r2SCAN gives Sn replacing Ga, plus added H, near the interface of an amorphous HfO2 layer on amorphous InGaZnO4 (1.2 Å into the amorphous InGaZnO4 from interface 1) (remark: one site in one model; one charge is only metastable; includes a wider rearrangement of the stack; an unsure charge correction; the same calculation in HSE06 missed its lab check) a transition level above valence band of amorphous InGaZnO4 (+2/+1) of 3.35 eV. HSE06 predicts that oxygen-vacancy–sulfur complex near the interface of an amorphous SiO2 film on amorphous InGaZnO4 (3.3 Å into the amorphous InGaZnO4 from interface 1) (remark: one site in one model; one charge is only metastable; the passivant doesn't stay bonded at the defect; includes a wider rearrangement of the stack; an unsure charge correction; its depth differs with its charge; this method missed its lab check) has a transition level above valence band of amorphous InGaZnO4 (+4/+3) of 4.18 eV. TASK gives an O vacancy with 2 neighboring O replaced by 2 N, near the a-Al2O3/a-InGaZnO4 interface (2.4 Å into the amorphous InGaZnO4 from interface 1) (remark: one site in one model; the glass itself may hold the carrier; involves a charge at which two N have bonded as N2 or its anion; the defect moves or rebonds away from this site; includes a wider rearrangement of the stack; an unsure charge correction; the same calculation in HSE06 missed its lab check) a transition level above valence band of amorphous InGaZnO4 (+6/+5) of 0.64 eV.